Simulation summary

According to DFT (PBEsol), a neutral Pt_Ni center in MoPtNi [Imm2] (27-atom cell) has a mean outward shift of the defect site's first shell of neighbours of 0.028 Å and a largest shift of a host atom of 0.047 Å.

According to DFT (PBE), a neutral V_O center (3-fold site) in Hf3SnO8 [P-43m] (24-atom cell) has a mean outward shift of the defect site's first shell of neighbours of 0.092 Å and a largest shift of a host atom of 0.590 Å.

At the DFT (r2SCAN) level, a neutral V_N center (next to 3 Ti and 3 Zr) in HfZrTiN3 [P3m1] (24-atom cell) shows a mean outward shift of the defect site's first shell of neighbours of 0.058 Å and a largest shift of a host atom of 0.091 Å.

At the DFT (PBE) level, a neutral Al antisite on the Cl site in aluminium chloride [#167] (32-site supercell) shows a mean outward shift of the defect site's first shell of neighbours of 0.031 Å and a largest shift of a host atom of 0.449 Å.

At the DFT (r2SCAN) level, a neutral Al vacancy in GaAlP2 [R3m] (28-atom cell) shows a mean outward shift of the defect site's first shell of neighbours of 0.023 Å and a largest shift of a host atom of 0.538 Å.

According to DFT (PBE), a neutral V_Hf center in Hf2ZrTiO8 [C2/m] (36-atom cell) has a mean outward shift of the defect site's first shell of neighbours of 0.164 Å and a largest shift of a host atom of 0.364 Å.

According to DFT (PBE), a neutral V_Ge center (site 2 of 3) in Si4Ge3Sn [P3m1] (32-atom cell) has a mean outward shift of the defect site's first shell of neighbours of -0.140 Å and a largest shift of a host atom of 0.203 Å.

At the DFT (PBEsol) level, a neutral Al vacancy in Sc2InAl2N5 [R-3m] (40-atom cell) shows a mean outward shift of the defect site's first shell of neighbours of 0.119 Å and a largest shift of a host atom of 0.138 Å.

According to DFT (PBEsol), a neutral Ti vacancy (site 1 of 2) in HfZrTi2O8 [Pm] (24-atom cell) has a mean outward shift of the defect site's first shell of neighbours of 0.325 Å and a largest shift of a host atom of 1.134 Å.

At the DFT (PBEsol) level, a neutral V_Ti center (site 3 of 3) in TaTi3Si4 [Pmmm] (32-atom cell) shows a mean outward shift of the defect site's first shell of neighbours of -0.070 Å and a largest shift of a host atom of 0.110 Å.

At the r²SCAN+rVV10 level, a neutral W_S center in NbWSSe3 [Pmm2] (24-atom cell) (remark: doubtful: the cells may differ in a second way, such as a distortion that only some of them made, so their differences needn't come from the stated change) shows a mean outward shift of the defect site's first shell of neighbours of -0.138 Å and a largest shift of a host atom of 0.801 Å.

At the rVV10 level, a neutral V_Ge center in SnGeO2 [P4/nmm] (32-atom cell) shows a mean outward shift of the defect site's first shell of neighbours of 0.242 Å and a largest shift of a host atom of 0.247 Å.

At the DFT (r2SCAN) level, a neutral V_Al center (site 2 of 2) in PbAl2SnO6 [R3] (40-atom cell) shows a mean outward shift of the defect site's first shell of neighbours of 0.213 Å and a largest shift of a host atom of 0.547 Å.

At the DFT (PBE) level, a neutral Al vacancy in In3AlO6 [R3] (40-atom cell) shows a mean outward shift of the defect site's first shell of neighbours of 0.234 Å and a largest shift of a host atom of 0.269 Å.

At the r²SCAN+D3(BJ) level, a neutral V_Mo center (next to 6 Se) in Mo2SSe3 [P3m1] (24-atom cell) shows a mean outward shift of the defect site's first shell of neighbours of -0.055 Å and a largest shift of a host atom of 0.062 Å.

At the DFT (r2SCAN) level, a neutral V_Hf center in HfTiIr2Si4 [Pm] (32-atom cell) shows a mean outward shift of the defect site's first shell of neighbours of -0.132 Å and a largest shift of a host atom of 0.337 Å.